Computed values

Crystal	Space group	Case	Theory	Density of states N(E) averaged over approximately EF ± 0.4 eV [states/eV per atom]
V4Pt5Pd	P4/mmm	Ir substituting for Pt (site 3 of 3), 20% Ir	SCAN	0.774